Calculated properties

At the r²SCAN level, antiperovskite Mg₃SbN shows a shear modulus G of 68.5 GPa and a modulus of elasticity of 162 GPa.

According to r²SCAN, TiNb₃N₄ in Pm-3m has a density of 7.60 g/cm3, an E_hull (compound itself excluded from the hull) of 178 meV per atom, a cohesive energy (E_coh) of 6.70 eV atom⁻¹ and a density of states at the Fermi level of 0.46 per eV per atom.

At the r²SCAN+rVV10 level, Pb₂SiSe₄ in P2₁/c shows a shear modulus G of 11.6 GPa and a modulus of elasticity of 29 GPa.

At the r²SCAN+rVV10 level, a (011) slab of C₆H₁₄N₄ in P2₁/c shows a surface energy of 0.15 J/m2.

At the r²SCAN+rVV10 level, a (201) slab of t-hafnium(IV) oxide shows a surface energy of 1.65 J/m2.

At the spin-polarised G0W0@HSE06 level, ilmenite-type manganese metatitanate shows a height of the lowest empty d state above the conduction band bottom from one-shot GW on top of HSE06 of 0.00 eV.

According to r²SCAN, Pr₄Mg₅Ge₆ in Cmc2₁ has a mean atomic volume of 23.9 Å^3/atom.

According to r²SCAN+rVV10, KCaCl3 in Pnma has an incompressibility of 27 GPa.

According to r²SCAN, a (123) slab of Ti₆MnRu₅ in Immm (no spin) has a surface energy of 2.90 J/m2.

At the derived from the RPA on formation and cohesion (on r²SCAN's orbitals) level, Zn3Ga in Pm-3m shows a compound formation energy per zinc atom in the random phase approximation of 0.05 eV.

According to r²SCAN, SmCu₄Hg in F-43m has a density of 10.74 g/cm3, an E_hull (compound itself excluded from the hull) of -10 meV per atom and a density of states at the Fermi level of 0.44 per eV per atom.

At the r²SCAN level, Zn₂CrN₃ in Cmc2₁ shows a density of 5.50 g/cm3, an E_hull (compound itself excluded from the hull) of 42 meV per atom, a cohesive energy (E_coh) of 3.75 eV atom⁻¹ and a density of states at the Fermi level of 0.16 per eV per atom.